Computed values

We ran PBEsol on HSE06 geometries on the (Ni$_{\mathrm{i}}$–Zn$_{\mathrm{Si}}$) defect complex in diamond cubic Si [Fd$\bar{3}$m, cubic] (charge state -1, total spin 1/2, point group approx. Cs) and found that its net spin on all the Ni atoms is 0.15 electrons, its net spin on all the Si atoms is 0.77 electrons and its net spin on all the Zn atoms is 0.08 electrons.